Computed values

Crystal & Symmetry & Theory & Compression modulus [GPa] \\
\hline
CN$_3$Nb$_3$Zr & P3m1 & DFT-PBEsol & 312 \\